Computed values

According to DFT (r2SCAN), WAl5 in P6322 has a D(E) averaged from about 0.4 eV below to about 0.4 eV above E$_F$ of 0.169 states/eV per atom.
According to PET-OMat-S (machine-learned potential), InBi$_2$Ga$_3$N$_6$ in P31m (remark: without LO-TO splitting) has a highest phonon wavenumber at q = 0 (without LO–TO splitting) of 597 cm-1.
According to DFT (PBE), ScBN$_2$ in R3m has an electron band mass of 1.38 m_e.
According to DFT (LDA), a sheet of NbTeSe (remark: doubtful: it includes the strain energy of another functional's geometry) has a ΔE$_f$ of -0.58 eV/atom.